Bi$_2$RuAlO$_6$ (R$\bar{3}$), under biaxial strain of +0.5% in the (0001) plane
functional: GGA-PBEsol
average DOS within approximately ±0.2 eV of the Fermi level: 0.444 states/eV per atom
DOS spin polarization near E$_F$: -86.77 %
largest single-site spin moment (m$_{max}$): 0.721 Bohr magnetons
energy difference ΔE with respect to the unstrained lattice: 0.608 meV/atom
mean in-plane stress σ$_∥$ (positive = tensile): 1.953 GPa

LaMn$_2$In$_2$B (P4/mmm)
functional: r²SCAN
average DOS within approximately ±0.2 eV of the Fermi level: 0.612 states/eV per atom
DOS spin polarization near E$_F$: -8.17 %
largest single-site spin moment (m$_{max}$): 3.360 Bohr magnetons

Zr$_8$OsRu (P$\bar{1}$), -0.8% [001] uniaxial strain
functional: GGA-PBEsol
average DOS within approximately ±0.2 eV of the Fermi level: 1.053 states/eV per atom
energy difference ΔE with respect to the unstrained lattice: 0.667 meV/atom
applied uniaxial stress (σ > 0 for tension): -1.431 GPa

Rh$_3$Co (P6$_3$/mmc)
functional: LDA
average DOS within approximately ±0.2 eV of the Fermi level: 1.520 states/eV per atom
DOS spin polarization near E$_F$: 16.48 %
largest single-site spin moment (m$_{max}$): 1.774 Bohr magnetons

Cd$_4$SSe$_2$Te (I$\bar{4}$m2)
functional: WC
average DOS within approximately ±0.2 eV of the Fermi level: 0.332 states/eV per atom

Mg$_3$LaHf$_2$ (P4/mmm)
functional: mBEEF
remark: doubtful
average DOS within approximately ±0.2 eV of the Fermi level: 0.988 states/eV per atom

Cr$_2$B$_3$ (Cmcm), -1% [010] uniaxial strain
functional: GGA-PBEsol
average DOS within approximately ±0.2 eV of the Fermi level: 0.643 states/eV per atom
energy difference ΔE with respect to the unstrained lattice: 1.460 meV/atom
applied uniaxial stress (σ > 0 for tension): -5.676 GPa

VCr$_7$ (I4/mmm), P = 4 GPa
functional: MN15-L
average DOS within approximately ±0.2 eV of the Fermi level: 0.531 states/eV per atom

Ba$_4$Zn$_2$Al (R$\bar{3}$m)
functional: HSE
average DOS within approximately ±0.2 eV of the Fermi level: 0.742 states/eV per atom
Voigt–Reuss–Hill shear modulus: 10.33 GPa
Hill Young's modulus E$_H$: 25.24 GPa
elastic tensor component C$_{11}$: 30.35 GPa
elastic tensor component C$_{12}$: 12.26 GPa
elastic tensor component C$_{13}$: 5.80 GPa

RePd2Co (I4/mmm)
functional: LDA
average DOS within approximately ±0.2 eV of the Fermi level: 0.931 states/eV per atom
Fermi-surface average of v$_F$: 3.471 10⁵ m/s
Voigt–Reuss–Hill shear modulus: 131.5 GPa
Hill Young's modulus E$_H$: 344.6 GPa
elastic tensor component C$_{11}$: 399.2 GPa
elastic tensor component C$_{12}$: 278.2 GPa

FeB-type TiSi (Pnma), [001]–[100] shear strain: +2.4%
functional: GGA-PBEsol
average DOS within approximately ±0.2 eV of the Fermi level: 0.301 states/eV per atom
energy difference ΔE with respect to the unstrained lattice: 2.678 meV/atom
shear stress component: 2.449 GPa

Rh$_5$Co (P$\bar{3}$m1), +1% biaxial strain parallel to (0001), zero out-of-plane strain
functional: r²SCAN
average DOS within approximately ±0.2 eV of the Fermi level: 1.210 states/eV per atom
DOS spin polarization near E$_F$: -13.99 %
largest single-site spin moment (m$_{max}$): 2.195 Bohr magnetons

ZrMoS2Te2 (P-6m2), on the lattice of TiMoS2Te2
functional: SCAN
average DOS within approximately ±0.2 eV of the Fermi level: 0.717 states/eV per atom

YAg$_2$Pb$_2$ (I4/mmm)
functional: HSE12s
average DOS within approximately ±0.2 eV of the Fermi level: 0.275 states/eV per atom

TiSe$_2$ (R3m)
functional: LDA
average DOS within approximately ±0.2 eV of the Fermi level: 0.639 states/eV per atom
Fermi-surface average of v$_F$: 1.818 10⁵ m/s

Au2In2Sb (P-3m1), +2% biaxial strain in the (0001) plane, other dimensions held
functional: vdW-DF3-opt1
remark: doubtful
average DOS within approximately ±0.2 eV of the Fermi level: 0.415 states/eV per atom

Ba$_2$Ga$_3$Al$_4$Ge (P$\bar{4}$m2)
functional: r2SCAN+SOC
average DOS within approximately ±0.2 eV of the Fermi level: 0.200 states/eV per atom

Ce$_2$Cu$_2$Cd (Immm)
functional: PBEsol+SOC
average DOS within approximately ±0.2 eV of the Fermi level: 2.635 states/eV per atom
largest single-site spin moment (m$_{max}$): 0.598 Bohr magnetons
magnitude of the largest atomic orbital magnetic moment: 0.310 Bohr magnetons

Sr$_2$FeTaO$_6$ (P4/mmm), under biaxial strain of +2% in the (001) plane
functional: r²SCAN
average DOS within approximately ±0.2 eV of the Fermi level: 0.116 states/eV per atom
DOS spin polarization near E$_F$: -60.18 %
largest single-site spin moment (m$_{max}$): 4.090 Bohr magnetons
energy difference ΔE with respect to the unstrained lattice: 10.48 meV/atom
mean in-plane stress σ$_∥$ (positive = tensile): 6.505 GPa

MnP-type PdGe (Pnma), -3.6% biaxial strain in the (001) plane, other dimensions held
functional: BEEF-vdW
average DOS within approximately ±0.2 eV of the Fermi level: 0.277 states/eV per atom
energy difference ΔE with respect to the unstrained lattice: 37.09 meV/atom
mean in-plane stress σ$_∥$ (positive = tensile): -10.42 GPa

Nb$_8$Ti (I4/mmm), under biaxial strain of -1.2% in the (100) plane
functional: r²SCAN
average DOS within approximately ±0.2 eV of the Fermi level: 1.466 states/eV per atom
energy difference ΔE with respect to the unstrained lattice: 3.876 meV/atom
mean in-plane stress σ$_∥$ (positive = tensile): -2.949 GPa

Ti$_2$AuNiCu$_2$In$_2$ (P$\bar{4}$m2)
functional: optPBE-vdW
average DOS within approximately ±0.2 eV of the Fermi level: 0.356 states/eV per atom

Hf$_4$Si$_2$CP (P$\bar{3}$m1)
functional: r²SCAN
average DOS within approximately ±0.2 eV of the Fermi level: 0.516 states/eV per atom
Voigt–Reuss–Hill shear modulus: 54.52 GPa
Hill Young's modulus E$_H$: 146.0 GPa
elastic tensor component C$_{11}$: 178.1 GPa
elastic tensor component C$_{12}$: 116.2 GPa
elastic tensor component C$_{13}$: 147.5 GPa

Hf$_2$Ti$_2$IrCu (P4/mmm), under biaxial strain of -2.4% in the (001) plane
functional: r²SCAN
average DOS within approximately ±0.2 eV of the Fermi level: 0.459 states/eV per atom
energy difference ΔE with respect to the unstrained lattice: 13.68 meV/atom
mean in-plane stress σ$_∥$ (positive = tensile): -5.398 GPa

Co$_2$AgNi$_5$ (P2), under biaxial strain of +1.5% in the (001) plane
functional: GGA-PBEsol
average DOS within approximately ±0.2 eV of the Fermi level: 1.289 states/eV per atom
DOS spin polarization near E$_F$: -74.03 %
largest single-site spin moment (m$_{max}$): 1.728 Bohr magnetons
energy difference ΔE with respect to the unstrained lattice: 5.969 meV/atom
mean in-plane stress σ$_∥$ (positive = tensile): 5.679 GPa

Ti$_4$TaAl$_5$ (P4/mmm), under biaxial strain of +1.6% in the (001) plane
functional: HSE
average DOS within approximately ±0.2 eV of the Fermi level: 0.469 states/eV per atom

alpha-TiAu
functional: TM
average DOS within approximately ±0.2 eV of the Fermi level: 0.511 states/eV per atom
Fermi-surface average of v$_F$: 4.015 10⁵ m/s

Zr$_6$FeBi$_2$ (P$\bar{6}$2m)
functional: HSE
average DOS within approximately ±0.2 eV of the Fermi level: 0.505 states/eV per atom

Ti3Sn (Pm-3m), +1.12% shear strain between [110] and [001]
functional: OFR2
average DOS within approximately ±0.2 eV of the Fermi level: 1.319 states/eV per atom
energy difference ΔE with respect to the unstrained lattice: 0.658 meV/atom
shear stress component: 1.082 GPa

YScAu2Ge2 (P3m1)
functional: GGA-PBEsol
remark: doubtful: the average over energy may be far from the value at the Fermi level itself, and can even change the other way
average DOS within approximately ±0.2 eV of the Fermi level: 0.282 states/eV per atom

Ir3Pd5 (Cmmm)
functional: r²SCAN
average DOS within approximately ±0.2 eV of the Fermi level: 1.229 states/eV per atom
structural energy difference relative to the P4/mmm form: -3.28 meV/atom

Sc$_4$RuCo (I422), P = 8 GPa
functional: GGA-PBEsol
average DOS within approximately ±0.2 eV of the Fermi level: 0.998 states/eV per atom